DFT results

- non-crystalline InGaZnO₄, Ga atom (bonded to 6 O; 2.68 Å from the defect) at interstitial H (charge +1; as a hydroxyl; nearest metals Zn at 2.2 Å, In at 2.6 Å, Ga at 2.7 Å, In at 2.8 Å and Ga at 2.9 Å): HSE06 on r2SCAN geometries (remark: such values missed their lab check; a learned potential made the glass) gallium-71 quadrupolar coupling C_Q 18.6 MHz